crystal & space group & case & method & remark & top zone-centre optical mode [cm-1] \\
\hline
ZrNbAs & I4/mmm & - & PET-OMat-S (machine-learned potential) & without LO-TO splitting & 271 \\
HfPd6Zn & P4/mmm & - & PET-OMat-S (machine-learned potential) & without LO-TO splitting & 197 \\
Sr2HfS4 & Pbam & uniaxial [010] strain of -1% & PBEsol & without LO-TO splitting & 331 \\
Mg3ZnO4 & P3m1 & +0.75% biaxial strain in the (0001) plane & PBEsol & without LO-TO splitting & 633 \\